Simulation summary

According to DFT (r2SCAN), Li₄ON₂ (P4/mmm, tetragonal) has a largest atomic magnetic moment of 0.39 μ_B, a μ_0M_s of 0.00 T and an energy by which FM order is favored over the best competing order of -24 meV per magnetic atom.

At the DFT (r2SCAN) level, LaNbO4 (C2/c) shows a volume per atom of 13.9 Å³/atom.

According to DFT-PBEsol, the (103̄) surface of MgAl₃GeN₅ (P2₁, monoclinic) has a γ_surf of 2.04 J/m².

At the r2SCAN+rVV10 level, RbGaTe₂ (C2/m, monoclinic) shows a volume per atom of 36.5 Å³/atom.

According to r2SCAN+rVV10, CaGe2S2 (R-3m) has a compression modulus of 59 GPa.

According to DFT (r2SCAN), the (111) surface of Ta₅W₄B₂ (Cmmm, orthorhombic) has a γ_surf of 3.25 J/m².

At the DFT (r2SCAN) level, TiNb2Ga (P42/mmc) shows a magnetic moment per atom of 0.00 μB/atom.

According to DFT (r2SCAN), CuScO₂ (Pna2₁, orthorhombic) has a magnetic moment per atom of 0.00 μB/atom.

According to DFT (r2SCAN), SrC₆Cl (P3̄m1, trigonal) has a volume per atom of 14.5 Å³/atom.

At the DFT (r2SCAN) level, Hf₂ZrC₃ (P3̄m1, trigonal) shows an E_f of -1.06 eV/atom.

At the DFT (r2SCAN) level, Mg5SiSb (P4/mmm) shows a shear modulus of 19 GPa and a Young's modulus E of 49 GPa.

According to Boltzmann equation in r2SCAN, with Ga's mass set to 27, CuAu-type CuGaSe₂ (temperature: 300, mass of: Ga, mass: 27.0) has a share of κ_lat due to interband phonon tunnelling at 300 K (r2SCAN, Boltzmann equation, mass substitution on one element) of 1.00 %, a r2SCAN BTE 4ph share of heat-carrying phonon scattering at T = 300 K with mass substitution on one element of 16.0 %, a Λ50 at 300 K (phonon BTE, r2SCAN, mass of one element changed) of 94.8 nm, a r2SCAN phonon thermal conductivity in the a direction at 300 K from Boltzmann transport theory with one element's mass artificially altered of 10.61 W m⁻¹ K⁻¹, a κL along b at 300 K (r2SCAN, phonon BTE, modified mass for one element) of 10.61 W m⁻¹ K⁻¹ and a phonon thermal conductivity in the c direction at 300 K from the BTE with r2SCAN force constants and one element assigned a different mass of 7.43 W m⁻¹ K⁻¹.

At the HSE06+D3 level, orthorhombic Ga₂Se₃ shows a computed minimum direct band gap of 1.78 eV, a computed band gap with SOC of 1.66 eV, a theoretical density of 5.25 g/cm^3 and an energy relative to competing phases of 8 meV/atom. Measurements on Ga2Se3 (α, sphalerite, F-43m) find a smallest direct gap of 2.1 eV. Measurements on Ga2Se3 (β, Cc) find a band gap of 2.04 eV (77 K, indirect, electroabsorption).

According to r2SCAN+rVV10, GaSiTe (R-3m) has a shear modulus of 25 GPa and a Young's modulus E of 60 GPa.

According to r2SCAN, from the Fermi surface, Ta₃B₂ (P4/mbm, tetragonal) has a ⟨ħω_p⟩ of 4.74 eV.

At the DFT (r2SCAN) level, Lu2Sc3O7 (C2/m) shows a volume per atom of 11.5 Å³/atom.